DFT results

Formula; Symmetry; System; Theory; Remark; Result
Nb₂Au₃ intermetallic; I4/mmm; -; DFT-r2SCAN; -; "density 14.78 g/cm³; energy above competing phases 33 meV/atom; cohesive energy 4.73 eV/atom; states at Fermi level 0.66 per eV per atom"
WRh₂Zn intermetallic; I4/mmm; (112) surface; the study of adsorption in HSE06+D4 (starting from r2SCAN's structures); -; "adsorption energy of H by HSE06+D4 -0.97 eV; adsorption energy of CO by HSE06+D4 -2.348 eV; adsorption energy of H less that of CO by HSE06+D4 1.37 eV"
magnesium cobalt boride Mg₂Co₅B₄; Fmmm; -; DFT-r2SCAN; the magnetic order is undecided; net magnetic moment 0.07 μB/atom
lithium titanium vanadium oxide Li₄Ti₂V₃O₁₀; P1̄; -; r2SCAN+U; -; volume 9.6 Å³/atom